## Si-doped wurtzite Al0.75Sc0.25N with Si on 6.25% of cation sites and charge-compensating vacancies on 2.08% of cation sites, (0001) film at -2% biaxial strain, one quasi-random Al32Sc12Si3N48 cell, uniform polarization reversal through the layered hexagonal structure
r2SCAN+rVV10 results
V/N_cation at the transition state: 19.86 Å3
axial ratio c/a of the saddle-point configuration: 1.470
theoretical band gap (at the transition state): 2.37 eV

## ZrO2 + 6.25 at.% Ag (cation basis), orthorhombic Pbca, antipolar, with 4.69% of O sites empty to balance the dopant charge, stress-free, one quasi-random Zr30Ag2O61 cell
r2SCAN+rVV10 results
cell volume per cation: 33.86 Å3

## C:ZrO2 (antipolar Pbca, C on 3.12% of anion sites, compensating V_O on 3.12% of O sites), stress-free, Zr32C2O60 cell
r2SCAN+rVV10 results
cell volume per cation: 33.89 Å3

## Be/Sn co-substituted GaN in the layered hexagonal phase, kept flat, with cation-site fractions of 12.5% and 12.5%, respectively, stress-free, one quasi-random Ga36Be6Sn6N48 cell
r2SCAN+rVV10 results
cell volume per cation: 22.53 Å3
c/a ratio: 1.475